Calculated properties

We ran HSE06 hybrid DFT on La_{In} in tetragonal InAlP₂ (P4̄m2) and found that its only stable charge state q is 0.00 e. When the gas-phase protolysis Rh(C2H4)2Cp + CH3C(O)OH → Rh(CH3C(O)O)(C2H4)2 + CpH is calculated with ωB97X-D3(BJ), the r(Rh–O) for the bond formed in the first product is 2.12 angstrom, the first-product Mayer bond order for the newly created Rh–O bond is 0.81, the Rh Hirshfeld charge (first product) is 0.38 e, the interatomic distance R(H-C) of the newly created bond in the second product is 1.11 angstrom and the MBO of the newly formed H–C bond in product 2 is 0.92. When the reaction Al-O + H2 → Al-H + H-O of one molecule with one Al-O bond in LaAlO₃ in non-crystalline form (at a representative 1.81 Å Al–O bond, with the attacked Al coordinated by 5 O, and the leaving O by 2 Al and 1 La at 114° and 125° to that bond) is calculated with transition-state theory on r2SCAN+rVV10 (remark: not checked against measurements; a learned potential made the glass; other bonds change too; includes the molecule's move from another atom, where it may react more easily; the attacked bond doesn't fully break; no tunnelling or back reaction), the log₁₀ A (pre-exponential factor A in s⁻¹, with zero-point correction, 25 °C) is 13.9, the log₁₀ A (pre-exponential factor A in s⁻¹, with zero-point correction, 400 °C) is 13.4 and the log₁₀ A (pre-exponential factor A in s⁻¹, with zero-point correction, 900 °C) is 13.2. When Zn/Zr co-substituted wurtzite GaN with cation-site fractions of 8.33% Zn and 8.33% Zr ((0001) layer biaxially strained by +2%, one Ga₄₀Zn₄Zr₄N₄₈ quasirandom cell, no configurational averaging) is calculated with r2SCAN+rVV10, the mean basal-plane Born effective charge of Ga (⊥ c) is 2.70 e, the mean Born dynamical charge of Ga along [0001] or [001] (c axis) is 2.82 e, the mean basal-plane Born effective charge of Zn (⊥ c) is 1.98 e, the mean Born dynamical charge of Zn along [0001] or [001] (c axis) is 2.13 e, the mean basal-plane Born effective charge of Zr (⊥ c) is 3.78 e and the mean Born dynamical charge of Zr along [0001] or [001] (c axis) is 4.56 e. When a free-standing (112) film of 8 cation layers cut from tetragonal (P42/nmc) Hf0.5Zr0.5O2 (indexed on a 3.6 × 3.6 × 5.2 Å cell, Hf and Zr in alternate planes, at -1.5% biaxial strain, bare) is calculated with HSE06 on r2SCAN+rVV10 geometries (remark: this method missed its lab check; the k-mesh can miss a band edge), the depth of the bulk valence band maximum below the average of the two surface vacuum levels is 8.02 eV. We ran r2SCAN+rVV10 on a wurtzite AlN(0001) film sandwiched between two V(111) electrodes under short-circuit boundary conditions (8 cation planes thick, bcc V strained to fit the film, abrupt single-domain model, at the interface that the polarization points toward) (remark: not checked against measurements; an electrode reconstructed) and found that its areal density of N(film)–V(electrode) contacts is 5.1 per nm², its min. contact length (film N to electrode V) is 2.33 angstrom, its avg. contact length, film N to electrode V is 2.33 angstrom, its areal density of Al(film)–V(electrode) contacts is 30.9 per nm², its min. contact length (film Al to electrode V) is 2.48 angstrom and its avg. contact length, film Al to electrode V is 2.74 angstrom. When an As vacancy near the interface of In₀.₅Al₀.₅As strained in-plane to the In₀.₅Ga₀.₅As(001) lattice (8.1 Å from interface 2 on the In₀.₅Al₀.₅As side, at a site with 2 Al and 2 In nearest neighbours) is calculated with HSE06 hybrid DFT (remark: one site in one model; one charge is only metastable; this method missed its lab check), the trap energy ET − EV for the +1/0 transition, with respect to the In₀.₅Ga₀.₅As valence band is 0.84 eV, the EC − Et (+1/0, In₀.₅Ga₀.₅As) is -0.32 eV, the trap energy ET − EV for the +1/0 transition, with respect to the In₀.₅Al₀.₅As valence band is 1.06 eV, the EC − Et (+1/0, In₀.₅Al₀.₅As) is 0.27 eV, the trap energy ET − EV for the +1/-1 transition, with respect to the In₀.₅Ga₀.₅As valence band is 0.75 eV and the EC − Et (+1/-1, In₀.₅Ga₀.₅As) is -0.23 eV. We ran r2SCAN-D4//ωB97X-D3(BJ) on the gas-phase protolysis MoH2(EtCp)2 + CH3OH → MoH(CH3O)(EtCp)2 + H2 (remark: the same calculation in ωB97M-V missed its lab check on transition metals' reaction enthalpies) and found that its enthalpy of reaction at 298 K is -8.6 kJ mol⁻¹. We ran r2SCAN+rVV10//rev-vdW-DF2 on the reaction Ni(CH3N(CH2)CH2CH2N(CH3)CH3)* → Ni* + CH3N(CH2)CH2CH2N(CH3)CH3* on Al-terminated NiAl(100) (remark: this method puts whole depositions too far uphill) and found that its reaction energy for separately adsorbed reactants and products is 0.51 eV. When ZrO₂:(Al,Cl) in the polar Pca2₁ phase, 3.12% cation-site Al and 1.56% anion-site Cl (zero stress, one Zr₃₁AlO₆₃Cl SQS supercell, coherent switching, oxygen moving across the cation planes, Pbcm pathway) is calculated with r2SCAN+rVV10 (remark: not checked against measurements), the ferroelectric switching energy barrier is 125.2 meV per formula unit, the energy difference between the reversed and initial states at fixed dopant positions is 0.1 meV per formula unit and the Ps = ΔP/2 along the c axis is 69.6 μC/cm2. We ran r2SCAN+rVV10//rev-vdW-DF2 on the reaction TaCl5* → TaCl4* + Cl* on Al-terminated Al3Ta(110) precovered with 7.2 Cl per nm² (1.4 nm² cell) (remark: the same calculation in rev-vdW-DF2 missed its lab check on clean surfaces' barriers; the barrier may be far too high, as the path may not begin at the reactant's lowest pose; the surface itself rearranges; counts from the reactant's rearranged layer; may include a further rebuilding of the surface; DFT didn't follow the whole path; it binds differently on the clean surface) and found that its ETS(covered) − ETS(clean), both relative to the gas phase is 2.79 eV. When the gas-phase protolysis Rh(Me-amd)(CO)2 + HBr → RhBr(CO)2 + HMe-amd (HMe-amd: N,N'-dimethylacetamidine, Me-amd: N,N'-dimethylacetamidinate) is calculated with collision-limit rate theory on ωB97M-V//ωB97X-D3(BJ) (remark: this method missed its lab check on rates; no saddle was found, and the real rate may be far lower; the pair may be trapped as a complex), the upper-bound log₁₀[k∞(100 °C)/(cm³ molec⁻¹ s⁻¹)] is -10.6, the upper-bound log₁₀[k∞(200 °C)/(cm³ molec⁻¹ s⁻¹)] is -9.9, the upper-bound log₁₀[k∞(300 °C)/(cm³ molec⁻¹ s⁻¹)] is -9.6 and the upper-bound log₁₀[k∞(400 °C)/(cm³ molec⁻¹ s⁻¹)] is -9.5.